PaCuFrSe3 (space group Cmcm)
functional: r²SCAN+rVV10
ΔH_f: -1.36 eV atom⁻¹

Zn4PtNi3 (space group Pmmm)
functional: DFT-r2SCAN
ΔH_f: -0.34 eV atom⁻¹

SnMgRb2S4 (space group I-4)
functional: r²SCAN+rVV10
ΔH_f: -1.24 eV atom⁻¹

PaCsO3 (space group Pm-3m)
functional: DFT-r2SCAN
ΔH_f: -3.30 eV atom⁻¹

RuHgBr2F4 (space group C2/m)
functional: r²SCAN+rVV10
ΔH_f: -1.42 eV atom⁻¹

RbLiPaSe3 (space group Cmcm)
functional: r²SCAN+rVV10
ΔH_f: -1.62 eV atom⁻¹

C6H6N2O (space group P2_1/c)
functional: r²SCAN+rVV10
ΔH_f: -0.18 eV atom⁻¹

MnFeAl (space group P4/nmm)
functional: DFT-r2SCAN
ΔH_f: -0.19 eV atom⁻¹

InNi6Cr (space group P4/mmm)
functional: DFT-r2SCAN
ΔH_f: -0.01 eV atom⁻¹

auric chloride (space group P2_1/c)
functional: r²SCAN+rVV10
ΔH_f: -0.46 eV atom⁻¹
experiment: formation enthalpy = -28.3 kcal/mol (298 K)

CrY2LiO6 (space group P2_1/c)
functional: r²SCAN+U
ΔH_f: -2.96 eV atom⁻¹

NbAmCu2Ba2O8 (space group P4/mmm)
functional: r²SCAN+U
ΔH_f: -2.60 eV atom⁻¹

ZnPtNiCa2 (space group Imm2)
functional: DFT-r2SCAN
ΔH_f: -0.60 eV atom⁻¹

Ru5Nb4Sc (space group P4/mmm)
functional: DFT-r2SCAN
ΔH_f: -0.36 eV atom⁻¹

ScZn11Al (space group C2/m)
functional: DFT-r2SCAN
ΔH_f: -0.15 eV atom⁻¹

Hf2Ge (space group I4/mcm)
functional: DFT-r2SCAN
ΔH_f: -0.72 eV atom⁻¹

ZnIrRhY2 (space group Imm2)
functional: DFT-r2SCAN
ΔH_f: -0.83 eV atom⁻¹

BeCN2 (space group Cm)
functional: r²SCAN+rVV10
ΔH_f: -0.53 eV atom⁻¹

Mg6AlSn (space group P4/mmm)
functional: DFT-r2SCAN
ΔH_f: -0.07 eV atom⁻¹

Cr2SnGeO8 (space group C2/m)
functional: r²SCAN+U
ΔH_f: -1.95 eV atom⁻¹

LuKRb2Cl6 (space group Fm-3m)
functional: r²SCAN+rVV10
ΔH_f: -2.45 eV atom⁻¹

NaTl3U2Te6 (space group C2/m)
functional: r²SCAN+rVV10
ΔH_f: -0.81 eV atom⁻¹

Ag2TlNaCl6 (space group R3)
functional: r²SCAN+rVV10
ΔH_f: -1.07 eV atom⁻¹

Cu2ZnO4 (space group P3m1)
functional: DFT-r2SCAN
ΔH_f: -0.87 eV atom⁻¹

PbAuLa (space group P6_3/mmc)
functional: DFT-r2SCAN
ΔH_f: -0.78 eV atom⁻¹

Ag3Pd2Y (space group P6/mmm)
functional: DFT-r2SCAN
ΔH_f: -0.35 eV atom⁻¹

Zn2CuRhBa4 (space group P-6m2)
functional: r²SCAN+rVV10
ΔH_f: -0.21 eV atom⁻¹

Sn3Ir2La4Ge2 (space group C2/m)
functional: DFT-r2SCAN
ΔH_f: -0.85 eV atom⁻¹

Ga8Zn2Ag (space group C2/m)
functional: DFT-r2SCAN
ΔH_f: 0.10 eV atom⁻¹

Ni3YSi3 (space group I4/mmm)
functional: DFT-r2SCAN
ΔH_f: -0.76 eV atom⁻¹

LiMnP2S6 (space group C2/c)
functional: r²SCAN+rVV10
ΔH_f: -0.66 eV atom⁻¹

Ga4PdIrSr2 (space group Amm2)
functional: DFT-r2SCAN
ΔH_f: -0.64 eV atom⁻¹